First-principles data

At the r²SCAN+rVV10 level, the band of the bend of OH bonded to Si (mixed with the Si-O stretch of OH bonded to Si; motion of the slab's own bonds; the higher in wavenumber of 2 such; one mode per cell) at the reacting site before the step O-MoOCl3* + H → O-MoOCl2* + HCl (earlier: MoOCl4 binds at O-H and loses Cl as HCl) on α-cristobalite SiO₂(101) surface with 4.9 single silanol groups per nm² (1.6 nm² cell) (remark: not checked against measurements) shows an infrared intensity per cell for polarization perpendicular to the surface of 30 km/mol.

At the HSE06 on r²SCAN geometries level, a Zn atom (bonded to 4 O and 1 H; to 4 O without the defect; 2.03 Å from the defect) at two interstitial H from a split H2 (charge 0; as one H on metal and a hydroxyl; the metals nearest to either H are Zn at 1.7 Å, Zn at 2.0 Å, In at 2.5 Å, In at 2.6 Å and In at 2.6 Å) in a-In–Ga–Zn–O with cation ratio In:Ga:Zn = 5:1:3 (remark: such values missed their lab check; a learned potential made the glass) shows a C_Q(⁶⁷Zn) of 14.6 MHz.

At the r²SCAN level, an O vacancy decorated with 2 H near the interface of Al₂O₃ on an Ga-terminated GaAs(001) substrate (0.1 Å into the amorphous Al2O3 from interface 1, the upper cation-terminated (001) face of GaAs against Al2O3) (remark: one site in one model; includes a wider rearrangement of the stack; a lower structure may be missing; the passivant doesn't stay bonded at the defect; not checked against measurements) shows a binding energy (positive if bound) relative to 2 separate atoms of interstitial H 5.5 Å into the amorphous Al2O3 (Fermi level at the VBM of GaAs) of -0.35 eV.

According to r²SCAN+rVV10//rev-vdW-DF2, on Ru(10-15), the step BH₂OC(CH₃)(CHC(CH₃)(O))(a) → acac(a) + BH₂(a) (acac: acetylacetonate) (remark: the same calculation in rev-vdW-DF2 missed its lab check; a lower, chelated state may have been missed) has an E_a from the adsorbed reactant of 0.68 eV.

According to r²SCAN+rVV10, a perovskite cell of 8 SrTiO₃ units with co-substitution of 6 Sr by Ca and 6 Ti by Hf (one quasi-random cell, stress-free, space group P1) (remark: not checked against measurements) has a mean strontium–ligand distance of 2.587 Å, a shortest nearest-neighbour bond length at Sr sites of 2.411 Å, an effective number of nearest neighbors around Sr of 7.4, a largest deviation of Sr from its ideal lattice site of 0.17 Å, a mean calcium–ligand distance of 2.476 Å and a shortest nearest-neighbour bond length at Ca sites of 2.320 Å.

At the r²SCAN-D4/SMD//B3LYP-D4 with 12 explicit outer waters level, the aqueous equilibrium [Fe(C2H6O7P2)(H2O)4] ⇌ [Fe(C2H5O7P2)(H2O)4]⁻ + H⁺ (ligand, in any protonation state: 1-hydroxyethane-1,1-diphosphonate) (remark: the same calculation in ωB97M-V/SMD missed its lab check; the method's mean absolute error on like measurements is 2.6 log units) shows a negative base-10 logarithm of the acid dissociation constant at 25 °C of 3.7.

According to ωB97M-V//ωB97X-D3(BJ), gaseous Cr(CO)5 (name: pentacarbonylchromium) has an electron affinity E(optimized neutral) − E(optimized anion) of 1.89 eV.

According to optB86b-vdW on r²SCAN geometries, Cd on Cu's site in CuAl2 [I4/mcm] (remark: not checked against measurements) has a dissolution energy of Cd with elemental bulk Cd and Cu as reference states of 1.55 eV.

At the rev-vdW-DF2 level, an ordered monolayer of the amine C4H11N (R-NH2 → RNH2*, R = butyl) on bare (111)-oriented palladium surface (5.09 molecules per nm², 1 per cell) (remark: r2SCAN+rVV10's magnetism here may be an artefact) shows a number of gauche dihedrals in the tail chains of 0 per cell, an average number of bonds between adsorbate and surface, N_b of 1 per molecule and a distance from the adsorbed molecule's N to the surface Pd it is bonded to of 2.19 Å.

According to r²SCAN-D4//ωB97X-D3(BJ), Nb(NH₂)₃Cl₂ + NH₃ → Nb(NH₂)₄Cl + HCl (gas-phase protonolysis) (remark: the same calculation in ωB97M-V missed its lab check on transition metals' reaction enthalpies) has an enthalpy of reaction at 298 K of 68.4 kJ/mol.

According to GGA-PBEsol, Al₀.₆₇Sc₀.₃₃N in the zinc blende structure with P on 2.08% of anion sites (stress-free, one quasi-random Al32Sc16PN47 cell) (remark: not checked against measurements) has a cell length a of 4.553 Å.

According to r²SCAN on HSE06 geometries, C on O's site next to Y on Zr's site in monoclinic ZrO2 [P21/c] (charge +2, spin 1/2, on the O site with 3 Zr at a mean 2.09 Å, about C1 symmetry, nucleus: Zr with 7 O at 2.10 to 2.23 Å, 2.93 Å from the atom with the most spin) (remark: the isotropic part lacks core polarization; in a test radical the isotropic part was over 25% off the all-electron value) has a ⁹¹Zr anisotropic hyperfine coupling constant b (A∥ = a + 2b) of -2.15 MHz.

According to rev-vdW-DF2//r²SCAN+rVV10, the reaction Mn* + 2 Cl* + H2O(g) → Mn vacancy + MnCl(OH)(g) + HCl(g) at a top Mn atom (originally bonded to 5 Cl) on (10-14) MnCl₂ (1.58 nm² cell) (remark: r2SCAN+rVV10 missed its lab check on which materials etch) has an overall energy of reaction per atom etched of 3.08 eV.

At the PBEsol with a finer k-mesh on r²SCAN+rVV10 geometries level, a shorted capacitor of polar (Pca21) ZrO2 (001) between Co-ended CoSi2(001) electrodes (8 cation planes thick, fluorite-type CoSi2 strained to fit the film, abrupt single-domain model, polarization counted from cubic fluorite) (remark: the same calculation in r2SCAN+rVV10 missed its lab check; includes any change in the interface's bonding) shows a Φ_n(P away from electrode) − Φ_n(P toward electrode) of -1.40 eV.

According to HSE, V_O–S complex near the a-HfO₂/a-In₂O₃ interface (0.0 Å into the amorphous HfO2 from interface 1) (remark: one site in one model; one charge is only metastable; the glass itself may hold the carrier; this method missed its lab check) has a thermodynamic transition level ε(+2/+1) relative to the valence band maximum of amorphous In₂O₃ of 2.23 eV.

According to GGA-PBEsol, diffusion of the pair of substitutional S and a vacancy on Si sites along the coincidence interface of C54 TiSi2(001) with Ru(0001) (matched at 1:3 surface cells, rotated by 29.9°, Ru strained by 2% and 1.4%, with a the shortest axis and c the longest) (remark: the same calculation in r2SCAN missed its lab check; an idealized interface) has an energy change on moving the defect from bulk TiSi₂ to the boundary (negative if energetically favourable) of -0.29 eV.